LiIn₃W₅O₂₀ (space group No. 7) / r²SCAN / D_calc: 7.53 g/cm³ / ΔE vs. competing phases: 5 meV atom⁻¹ / E_coh: 5.85 eV/atom
CsRaF₃ (space group No. 161) / DD-r2SCANH with spin-orbit coupling / DD-r²SCANH Eg(min. direct) − Eg(fundamental): 0.00 eV
BaMnIrO₆ (space group No. 149) / r²SCAN / atomic volume: 14 Å3/atom
TlBiSe₂ (space group No. 166) / HSE06 / calculated Eg (direct): 0.60 eV
CsGaO₂ (space group No. 19) / PBEsol / atomic volume: 17 Å3/atom
Ca₂EuNi₃Si₃ (space group No. 189) / PBE / site magnetic moment (max.): 6.62 μ_B / saturation magnetisation μ_0M_s: 0.00 T / Fermi-level spin polarization magnitude: 0.0 % / energy of the lowest non-ferromagnetic order relative to the ferromagnetic state: -7 meV per magnetic atom
MgGe(BO3)2 (space group R-3) / PBE / atomic volume: 9 Å3/atom
Li₂GdAlS₄ (space group No. 121) / r²SCAN / D_calc: 3.59 g/cm³ / E_coh: 4.50 eV/atom